Simulation summary

When Au2Ag6Bi [Immm] is calculated with r2SCAN+SOC (remark: doubtful: it includes the strain energy of another functional's geometry), the formation energy from the elements is 0.0 eV atom⁻¹.
We ran optB88-vdW on IrNiGe2Si2 [R-3m] (remark: doubtful: it includes the strain energy of another functional's geometry) and found that its formation energy from the elements is -0.1 eV atom⁻¹.